{"formula": "Cd2AsBr", "sg": "Pmc21", "xc": "HSE06", "calculated minimum vertical gap between the valence and conduction bands [eV]": 1.73}
{"formula": "GeSb2Te", "sg": "R3m", "xc": "r²SCAN", "calculated minimum vertical gap between the valence and conduction bands [eV]": 0.70}
{"formula": "Cu4CdZnP16", "sg": "P-1", "xc": "HSE06", "calculated minimum vertical gap between the valence and conduction bands [eV]": 1.41}
{"formula": "MgNiO2", "sg": "R-3m", "xc": "r2SCAN+U", "calculated minimum vertical gap between the valence and conduction bands [eV]": 4.06}